DFT results

formula  symmetry  method  density [g/cm³]
Sn15PbZn16As8P24  P1, No. 1  r²SCANh  4.89